With r²SCAN-D4//ωB97X-D3(BJ), we obtain for the gas-phase protolysis SiCl4 + HBr → SiBrCl3 + HCl a reaction enthalpy at 298 K of 8.0 kJ/mol.

With DFT-r2SCAN, we obtain for the recoil ejection of MgF4 from the surface of clean MgO(100) after replacing O with 2 F at 5.7 nm⁻² (kick along the outward normal to the entire MgF$_{4}$ group with the ligands it shares with neighbours, 1 Mg–O and 8 F–Mg surface bonds, Mg 0.16 Å beneath the top atom, cell area 1.41 nm², 0 K) a mean Bader charge of the O bonded to it (before the kick) of -1.65 e.

Calculations on the band of the O-H stretch of hydrogen-bonded OH bonded to Si (one mode per cell) at the reacting site after the step Zr-O-H* + Hf(NMe2)4 → Zr-O-Hf(NMe2)3* + HNMe2 (earlier: ZrCl4 binds at O-H and loses Cl as HCl, then H2O replaces the grafted group's Cl with OH, releasing HCl (three times)) on α-cristobalite SiO$_{2}$(101) surface with 4.9 single silanol groups per nm² (cell area 1.6 nm²) with rev-vdW-DF2 (remark: the product may have lower forms) yield a mean length of the stretching bonds of 1.076 Å.

Calculations on Bi on Ge's site next to S on Ge's site in diamond-cubic Ge [Fd-3m] (at the measured lattice, charge 0, spin 1/2, about Cs symmetry, nucleus: Ge with 4 Ge at 2.44 to 2.45 Å, 2.44 Å from the atom with the most spin, mean of 2 alike) with DFT-HSE06 (remark: this charge is never the stable one; sensitive to the k-mesh; the isotropic part lacks core polarization) yield an isotropic ⁷³Ge hyperfine coupling a of -21.0 MHz and an axial ⁷³Ge hyperfine coupling b (A∥ = a + 2b) of -2.52 MHz.

Calculations on the recoil ejection of S from the surface of (110) surface of molybdenum, initially bare, with 3.6 sulfur atoms added per square nanometer (0.84 nm² slab at 0 K, outermost S with 4 bonds to substrate Mo, launched at 7.057 eV along the outward normal, single run) with r²SCAN molecular dynamics yield a magnetic moment within the S's atomic spheres (at 8.44 fs) of 0.00 μB, a magnetic moment within the S's atomic spheres (at 18.48 fs) of 0.00 μB, a magnetic moment within the S's atomic spheres (at 31.91 fs) of 0.00 μB, a magnetic moment within the S's atomic spheres (at 47.54 fs) of 0.79 μB, a magnetic moment within the S's atomic spheres (at 71.92 fs) of 0.94 μB and a magnetic moment within the S's atomic spheres (at 101.64 fs) of 0.99 μB.

With HSE06 on r²SCAN geometries, we obtain for an O atom (bonded to 2 In and 1 Ga; 3.24 Å from the defect) at an O vacancy (charge +2; the missing O was bonded to 2 In and 1 Zn; nearest metals Zn at 1.9 Å, In at 2.2 Å, In at 2.3 Å, In at 3.2 Å and In at 3.5 Å) in amorphous 10:1:1 indium-gallium-zinc oxide (remark: such values missed their lab check; a learned potential made the glass) a quadrupole coupling C_Q of ¹⁷O of 5.04 MHz.

Calculations on a pair made of aluminum on the hafnium site and aluminum on the hafnium site (Al$_{Hf}$–Al$_{Hf}$) in monoclinic hafnium dioxide (M$_{tot}$ = 2 μ_B at q = +2, M$_{tot}$ = 1 μ_B at q = +1) with DD-r²SCAN (remark: the same atoms are lower as another defect; such values missed their lab check) yield an effective phonon energy (charge +2, along the +2/+1 configuration coordinate) of 32 meV, a relaxation energy (charge +1, from the geometry of charge +2) of 1.56 eV, a Huang Rhys factor (charge +1, from the geometry of charge +2) of 44, an effective phonon energy (charge +1, along the +2/+1 configuration coordinate) of 32 meV and an emission width at 0 K (electron capture at charge +2) of 0.55 eV.

With rev-vdW-DF2, we obtain for atomic H adsorbed on Ru(0001) precovered with 3.1 Me-amd per nm² (1.59 nm² cell, Me-amd: N,N'-dimethylacetamidinate) a shortest bond from adsorbate H to surface Ru of 1.89 Å.

Calculations on oxygen vacancy in amorphous Ga–Zn–O (Ga:Zn = 1:5) (mean value for 9 oxygen sites, each 4-fold coordinated by zinc) with DFT-HSE06 (remark: a learned potential made the glass; not checked against measurements) yield a lowest single-hop barrier (charge +2, the vacancy moves) of 0.82 eV.

Calculations on the gas-phase dissociative electron attachment e⁻ + MoO2(NH2)(iPr-amd) → MoO(NH2)(iPr-amd)⁻ + O (iPr-amd: N,N'-diisopropylacetamidinato) with PBE0-D3(BJ)//ωB97X-D3(BJ) (remark: not checked against measurements) yield a thermochemical threshold energy at 0 K of 5.51 eV.

With HSE06 ΔSCF on r²SCAN+rVV10 geometries, we obtain for a C atom (bonded to 3 H and C; one of 3 alike) of intact adsorbed GaEt3 on bare (101) surface of anatase TiO$_{2}$ (coverage = 0.86/nm2) (remark: its lab check passed, but had no case like this) a core-level C 1s binding energy (from the vacuum level of the adsorbate-free surface, calibrated to one measured line) of 289.56 eV.

With HSE06 on r²SCAN geometries, we obtain for Ga substituting for Si at the Si core of a 30° Shockley partial in carborundum (SiC) [F$\bar{4}$3m] (Burgers vector 1/6⟨112⟩, line along ⟨110⟩, glide plane (111), core structure: glide set, with its core atoms paired along the line, one defect per 12.3 Å of line) (remark: the same calculation in r2SCAN missed its lab check in Si) a binding energy to the dislocation (positive if they attract, Fermi level at mid-gap, charge +1 at the core and -1 in the bulk) of 1.23 eV and a binding energy to the dislocation (positive if they attract, charge -1) of 0.44 eV.